DFT results

Formula  Functional  Remark  ΔH_rxn(298 K) [eV]
reaction Ti(N(CH3)2)3Cp(g) + 2 SiH3N(CH3)2(g) → TiSi2(s) + CpH(g) + 3 HN(CH3)2(g) + 2 CH3NCH2(g) + 2 H2(g)  ωB97M-V with measured sublimation enthalpies and rev-vdW-DF2's formation energy of the solid  this method missed its lab check  2.43